Simulation summary

DFT (r2SCAN) gives the (001) surface of TaPd5Te (P4/mmm) a r2SCAN energy change on adsorption of H2S without dissociation of -0.16 eV. DFT (r2SCAN) predicts that the (001) surface of Mn3Pd6Pb (P4/mmm) has a r2SCAN energy change on adsorption of H2S without dissociation of -0.53 eV. DFT (r2SCAN) predicts that NiAs-type PtSn (10-10) has a r2SCAN energy change on adsorption of H2S without dissociation of -0.16 eV. DFT (r2SCAN) gives the (10-10) surface plane of stumpflite (PtSb) a r2SCAN energy change on adsorption of H2S without dissociation of -0.15 eV. DFT (r2SCAN) gives Mg5RhPd5Bi (001) (Pmmm) a r2SCAN energy change on adsorption of H2S without dissociation of -0.23 eV. DFT (r2SCAN) gives MnPd3Cd2 (001) (P2/m) a r2SCAN energy change on adsorption of H2S without dissociation of -0.25 eV. DFT (r2SCAN) predicts that La3Ni8P8 (001) (P4/mmm) has a r2SCAN energy change on adsorption of H2S without dissociation of -0.11 eV. DFT (r2SCAN) predicts that CoNi2 (0001) (P-3m1) has a r2SCAN energy change on adsorption of H2S without dissociation of -0.48 eV. DFT (r2SCAN) gives Pd2AuAs6 (010) (Pca2_1) a r2SCAN energy change on adsorption of H2S without dissociation of -0.14 eV. DFT (r2SCAN) gives Mg5Pd2Pt4Tl (001) (P4/mmm) a r2SCAN energy change on adsorption of H2S without dissociation of -0.14 eV. DFT (r2SCAN) predicts that Pd3As4P2 (010) (Pca2_1) has a r2SCAN energy change on adsorption of H2S without dissociation of -0.16 eV. DFT (r2SCAN) predicts that Pd3AsSe2S3 (100) (P2_12_12_1) has a r2SCAN energy change on adsorption of H2S without dissociation of -0.88 eV. DFT (r2SCAN) predicts that Co2NiSb3 (11-20) (P6_3/mcm) has a r2SCAN energy change on adsorption of H2S without dissociation of -0.59 eV. DFT (r2SCAN) gives the (001) surface of NbPd3Te (Pmmn) a r2SCAN energy change on adsorption of H2S without dissociation of -0.10 eV.